{"formula": "rhombohedral Au4S (gold sulfide)", "sg": "R-3m, no. 166", "xc": "r2SCAN+rVV10", "total magnetic moment per atom [μ_B/atom]": 0.00}
{"formula": "monoclinic Ca5P8 (calcium phosphide)", "sg": "C2/m, no. 12", "xc": "HSE06", "computed minimum direct band gap [eV]": 1.91}
{"formula": "rhombohedral Li2HfTeO6", "sg": "R3, no. 146", "case": "(2-1-16) surface", "xc": "r2SCAN+rVV10", "E_surf [J/m2]": 1.73}
{"formula": "rhombohedral Ge5Te3", "sg": "R-3m, no. 166", "xc": "r2SCAN+rVV10", "mass per unit volume [g cm⁻³]": 5.76, "decomposition energy (negative if stable) [meV per atom]": 97, "cohesive energy Ec [eV per atom]": 3.43, "Fermi-level density of states [per eV per atom]": 0.09}